harmonic transition-state theory on optB88-vdW//rev-vdW-DF2 run on the reaction NH2* + O* → NH* + OH* on Al/Co-terminated CoAl(110) (remark: the same calculation in rev-vdW-DF2 missed its lab check on barriers; a lower minimum lies just before the saddle) finished: log10 of the forward rate constant in s⁻¹ at 200 °C, per site at unit coverages = 4.2, log10 of the forward rate constant in s⁻¹ at 300 °C, per site at unit coverages = 5.8, log10 of the forward rate constant in s⁻¹ at 400 °C, per site at unit coverages = 6.9
LAK on r2SCAN geometries run on amorphous 3:1:2 indium-gallium-zinc oxide, In atom (neighbours O at 2.05, 2.13, 2.19 and 2.26 Å; H at 1.82 Å; nearest metal In at 3.03 Å; 1.82 Å from the defect) at an O vacancy holding one H (charge +1; as H on metal; the missing O was bonded to 3 In and 1 Ga; nearest metals In at 2.0 Å, In at 2.2 Å, In at 2.3 Å, Ga at 2.8 Å and Zn at 3.2 Å) (remark: such values missed their lab check, which had only other elements; a learned potential made the glass) finished: indium-115 quadrupolar coupling C_Q = -212 MHz, EFG asymmetry parameter η = 0.21
rev-vdW-DF2 run on ClF3(ads) on TiN(111) with oxygen termination (1 ML, next nitrogen sites) and an H:O ratio of 1:3 in the terminating layer, H being bound to O, coverage 1.08 per nm², reacted: split into Cl (on Ti), 2 × F (on Ti) and HF (with H from the surface, unbound), 3 Cl-F bonds opened (remark: an idealized termination) finished: shortest interfacial F-Ti bond, adsorbate F to substrate Ti = 1.78 angstrom
r2SCAN on r2SCAN+rVV10 geometries run on bare Ir(111) surface, surface Ir atom (bonded to 9 Ir, and to Cl and Zr of the adsorbate; 0.1 Å above the adsorbate-free surface's top heavy atom) beside intact adsorbed ZrCl4, coverage 0.98 per nm² finished: atoms-in-molecules (AIM) charge on Ir in the ground state = -0.02 e, Ir Bader charge (core-hole state, incl. hole charge) = -0.16 e
DFT (PBEsol) run on Zn/Ta co-substituted wurtzite AlN with cation-site fractions of 8.33% Zn and 4.17% Ta, stress-free, one quasi-random Al42Zn4Ta2N48 cell, single domain (remark: the same calculation in r2SCAN+rVV10 missed its lab check) finished: piezoelectric strain coefficient d33 = 7.3 pm/V, piezoelectric strain coefficient d31 = -2.9 pm/V, piezoelectric strain coefficient d15 = -3.2 pm/V, effective piezoelectric coefficient d33,f of a clamped film along c = 5.19 pm/V
hybrid DFT (HSE06) run on zinc-blende boron nitride, O_N defect, net spin 1 μB at charge 0 and 0 μB at charge -1 (remark: one charge is never the lowest (negative U)) finished: total mass-weighted distortion ΔQ (0/-1) = 2.01 amu^½ Å, maximum atomic displacement between charge states 0 and -1 = 0.53 angstrom
rev-vdW-DF2 run on CCHC(CHC)CHC adsorbate on Ni(111) finished: q_ads (Bader) = -1.34 e, ΔΦ upon adsorption (1 adsorbate per 0.85 nm²) = -0.64 eV, largest harmonic frequency of the adsorbed species = 3036 cm^-1
rev-vdW-DF2 on r2SCAN+rVV10 geometries run on amorphous SiCN:H dielectric whose H atomic fraction is 39% (represented by Si36N22C28H54), reaction Si-CH3 + H2 → Si-H + CH4 of one molecule with one Si-CH3 bond, at one 1.85 Å bond picked for a low product, with the attacked Si bonded to 2 N and 2 C, and the leaving C to 3 H and 1 Si at angles of 108°, 110° and 114° to the bond (remark: not checked against measurements; the glass is a bond-switching model) finished: pre-reactive complex energy relative to the separated reactants (free molecule and empty glass) = -0.04 eV
r2SCAN + Boltzmann transport with a constant mean free path run on BaNiO3-type barium titanium sulfide, r2SCAN structure (remark: this method missed its lab check; its Fermi surface is small, so slight doping could change this greatly; it has a gap, or nearly one, in some functional, so may be no metal; may not be converged; the bands' parts of the mean Hall coefficient nearly cancel, so unequal scattering could change even its sign) finished: apparent carrier conc. n_Hall at 295 K (from magnitude of avg. R_H) = 0.447 ×10²² cm⁻³, carrier Hall mobility normalised to a mean free path of 1 nm at 295 K = 0.333 cm²/(V s)
DFT (r2SCAN) run on Cu solute atom at the Σ9 (114) symmetric tilt grain boundary about the [1-10] axis in body-centred cubic Mo, one solute atom per 0.84 nm² (remark: not checked against measurements) finished: segregation energy to the free surface, referenced to a substitutional solute in bulk Mo, most favourable site on either fracture surface (negative favours segregation) = -1.67 eV
PBEsol on HSE06 geometries run on quartz (silicon dioxide) [P3_221, No. 154], Ir_Si defect, charge -3, spin 1, about C1 symmetry, nucleus: Si with 4 O at 1.56 to 1.65 Å, 3.36 Å from the atom with the most spin (remark: the ground state is unsure; the isotropic part lacks core polarization) finished: Fermi-contact hyperfine coupling a for silicon-29 = -8.13 MHz, anisotropic ²⁹Si hyperfine constant b (A∥ = a + 2b) = -1.16 MHz
r2SCAN-D4//ωB97X-D3(BJ) run on gaseous Fe(CO)4, name: tetracarbonyliron (remark: not checked against measurements; the double hybrid and the other functionals disagree; a ground state's spin is unsure) finished: vertical EA = 1.79 eV
r2SCAN+rVV10//rev-vdW-DF2 run on CH3F* → CH3* + F* step on the Si-terminated IrSi(011) slab (axes b < a < c) (remark: not checked against measurements) finished: ΔE of reaction with adsorbates at infinite separation = -2.93 eV
rev-vdW-DF2//r2SCAN+rVV10 run on InMe3 adsorbed on Si(111), with one H on each top Si atom, coverage 0.87 per nm², intact (remark: not checked against measurements) finished: energy of adsorption, negative when adsorption is favorable = -0.40 eV
harmonic transition-state theory on RPBE//rev-vdW-DF2 run on the reaction cyclo[CH2CH2CH2CHCH2CH2CHCH]* → cod* + H* on Rh(111), cod: 1,5-cyclooctadiene finished: log10(k_f/s⁻¹) at 200 °C = 8.7, log10(k_f/s⁻¹) at 300 °C = 9.5, log10(k_f/s⁻¹) at 400 °C = 10.0, log10 of the reverse reaction rate per site in s⁻¹ at unit coverages and 300 °C = 6.4
RPBE//rev-vdW-DF2 run on HfCl4 adsorbed on Si-terminated HfSi(210) (axes b < c < a) (remark: the same calculation in rev-vdW-DF2 missed its lab check) finished: E_ad (negative = bound) = -1.09 eV, formation energy relative to Hf(s), HCl(g) and H2(g) = -6.64 eV
HSE06 on r2SCAN+rVV10 geometries run on the 180° domain wall on (21-30) in wurtzite MgSe, an IDB* with a kink every 2½ cells, whose step moves those kinks, at -3% biaxial strain across the polar axis (remark: not checked against measurements; small changes of the gap are unreliable) finished: computed electronic band gap (of a single domain, on the supercell's k-mesh) = 3.65 eV, computed electronic band gap (with the walls, on the supercell's k-mesh) = 3.71 eV, E_VBM − E_VBM(single domain) = -0.01 eV, conduction band edge energy referenced to the single-domain conduction band edge = 0.04 eV
ωB97M-V//ωB97X-D3(BJ) run on gas-phase dissociation Ta(NtBu)(NEt2)3⁺ → Ta(NEt2)3⁺ + NtBu (remark: not checked against measurements) finished: reaction energy for dissociation at 0 K = 4.02 eV
HISS run on H at an interstitial site in amorphous In-Zn oxide (In:Zn = 1:1 at. ratio), 162-atom sample no. 5, Fermi level at the conduction band minimum, against ½H2 (remark: a learned potential made the glass; the activation energy is too high, to judge by measurements) finished: E_form,min + E_mig (long-range), charge +1 = 0.19 eV
CCSD(T)//ωB97X-D3(BJ) run on gas-phase reaction SiHCl3 + N2H4 → SiCl3NHNH2 + H2 finished: Δ_rH(298 K) = -62.6 kJ/mol
rev-vdW-DF2 run on step in which adsorbed CH3NC(CH3)NCH2 and adsorbed O react to give adsorbed CH3NC(CH3)NCH and adsorbed OH on Ru(0001) finished: C–H distance in the transition state, breaking bond = 1.51 angstrom, H···O distance in the TS geometry (bond making) = 1.27 angstrom, rigid-slab imaginary frequency at the first-order saddle point, given as a positive number = 1573 cm^-1, net Bader charge of the adsorbate at the transition state = -1.22 e, E_ZPE(TS) − E_ZPE(IS) = -0.17 eV
HSE06 + one-dimensional multiphonon theory run on InGaZnO4 [P2/m], Ga on Zn's site next to a vacancy of O, with its cations ordered, on the O site with 2 Ga + 2 Zn neighbours at a mean 1.99 Å, net spin 1 μB at charge +2 and 0 μB at charge +1, in a metastable form at charge +2 (remark: one charge is never the lowest (negative U); the pair isn't bound at some charges; from an extrapolated curve; near or past the s-wave limit, so it only shows fast capture; such values missed their lab check badly, and real capture can be far faster) finished: electron-capture cross section of the +2 charge state at 300 K, direct multiphonon process = 3.8e-12 cm², electron-capture cross section of the +2 charge state at 150 K, direct multiphonon process = 6.2e-12 cm², electron-capture cross section of the +2 charge state at 450 K, direct multiphonon process = 2.8e-12 cm², nonradiative electron capture coefficient at 300 K, direct multiphonon emission, for a center initially in charge state +2 = 8.9e-05 cm³/s, activation energy of the electron capture cross-section near 300 K, charge state +2 = -0.02 eV
LAK on r2SCAN geometries run on amorphous In-Ga-Zn oxide (In:Ga:Zn = 1:1:2), Zn atom (bonded to 4 O; to 5 O without the defect; 2.58 Å from the defect) at an O vacancy holding two H (charge +2; as one H on metal and a hydroxyl; the missing O was bonded to 1 In and 3 Zn; nearest metals Zn at 2.0 Å, Zn at 2.0 Å, In at 2.1 Å, Zn at 2.4 Å and Zn at 3.6 Å) (remark: such values missed their lab check; a learned potential made the glass) finished: ⁶⁷Zn quadrupolar coupling constant C_Q = -26.2 MHz
ωB97M-V//ωB97X-D3(BJ) run on gas-phase reaction CoCp(CO) + SiH3OH → CoH(OSiH3)Cp(CO), second reactant: a molecular model of a lone silanol, in its smallest model; surface modeled: silica finished: Eckart tunnelling correction κ at 100 °C for the highest transition state in the singlet channel = 2.9, Eckart tunnelling correction κ at 200 °C for the highest transition state in the singlet channel = 1.9, Eckart tunnelling correction κ at 300 °C for the highest transition state in the singlet channel = 1.5, Eckart tunnelling correction κ at 400 °C for the highest transition state in the singlet channel = 1.4
DFT (r2SCAN) run on amorphous 3:1:1 indium-gallium-zinc oxide, H atom (of a hydroxyl; nearest O at 0.983 and 1.73 Å; its O has In at 2.07 Å (which has 5 O), In at 2.26 Å (7 O)) at interstitial H (charge -1; as a hydroxyl; nearest metals In at 2.4 Å, In at 2.5 Å, In at 2.9 Å, Ga at 2.9 Å and Ga at 3.3 Å) (remark: such values missed their lab check, which had only other elements; a learned potential made the glass; metals trap two of the electrons, and in HSE06 such forms are almost never as stable as charge +1) finished: ²H quadrupole coupling constant C_Q = 0.240 MHz, EFG asymmetry parameter η = 0.11
DFT (PBEsol) run on O-doped layered hexagonal Al0.67Sc0.33N, held flat, with O on 6.25% of anion sites and 2.08% of cation sites vacant for compensation, stress-free, one quasi-random Al31Sc16N45O3 cell (remark: the same calculation in HSE06 missed its lab check) finished: computed electronic band gap (counting any defect levels) = 1.67 eV
hybrid DFT (HSE06) run on Li13Sn5 [P-3m1, No. 164], r2SCAN structure finished: mean Fermi velocity v_F = 8.77 ×10⁵ m/s
transition-state theory on r2SCAN+rVV10 run on pristine Cu(111), reaction Zr(NMe2)4 → Zr(NMe2)3* + NMe2* (Zr(NMe2)4 = tetrakis(dimethylamido)zirconium) at a full inhibitor layer of acetic acid (bound by AcOH → C2H3O2* + ½ H2; 6.7 per nm²), less one molecule per cell,, 1.48 nm² cell, gas at 10 Pa (remark: not checked against measurements; a higher saddle may lie on the way; the inhibitors move aside, over an unknown barrier; the top may be a constrained point on the way into the layer; with estimated vibrations) finished: log10 of the prefactor of the reaction from the adsorbed state in s⁻¹ at 250 °C = 9.2, lg(k/s⁻¹) for the reaction starting from the adsorbed state, 250 °C = 8.7
r2SCAN-D4//ωB97X-D3(BJ) run on gas-phase ion-pair dissociation e⁻ + GeCl3(NCO) → GeCl2(NCO)⁺ + Cl⁻ + e⁻ (remark: not checked against measurements) finished: thermochemical onset at 0 K = 8.63 eV
ωB97M-V//ωB97X-D3(BJ) run on ionizing collision of an electron with a free NiPr2 molecule producing (CH3)2CHNC(CH3)2 + H⁺ + 2e, parent molecule: diisopropylaminyl radical (remark: not checked against measurements) finished: thermochemical onset at 0 K = 14.65 eV
CCSD(T)//ωB97X-D3(BJ) run on gas-phase dissociative ionization e⁻ + nPrSH → C2H5⁺ + CH2SH + 2 e⁻, parent molecule: 1-propanethiol (remark: not checked against measurements) finished: thermochemical onset at 0 K = 11.59 eV
r2SCAN+rVV10//rev-vdW-DF2 run on CH3C(CH)OH on Si-terminated MnP-type RhSi(011), axes b < a < c (remark: the same calculation in rev-vdW-DF2 missed its lab check) finished: formation energy taking CH4(g), H2O(g) and H2(g) as reference states = 2.83 eV